Calculated properties

* diamond cubic Si [Fd-3m], interstitial C next to interstitial O, charge +1, spin 1/2, about Cs symmetry, nucleus: Si with 4 Si at 2.32 to 2.36 Å, 3.38 Å from the atom with the most spin, mean of 2 alike: r²SCAN on HSE06 geometries (remark: sensitive to the k-mesh; rough, as it's sensitive to the k-mesh; the isotropic part lacks core polarization) isotropic hyperfine interaction with the ²⁹Si nucleus -46.4 MHz, anisotropic ²⁹Si hyperfine constant b (A∥ = a + 2b) -5.33 MHz